At the r2SCAN+rVV10 level, Si(OEt)4 adsorbed on amorphous SiO2 with 4.1 Si-CH3 per nm² (undissociated, 0.69 molecules/nm²) (remark: one small patch, and a learned potential made the glass) shows a shortest nonbonded H···O distance between adsorbate H and surface O of 2.54 angstrom.